DD-PBE0 on HSE06 geometries gives the complex formed by a Ca-for-Ga substitution and a Mn-for-Ga substitution in Ga1 N1 (charge -1, spin 2, about Cs symmetry, nucleus: Ca with 4 N at 2.22 to 2.26 Å, part of the defect, 3.15 Å from the atom with the most spin) a CQ(⁴³Ca) of -0.84 MHz and a net spin within the atom's Voronoi cell of 0.003 electrons.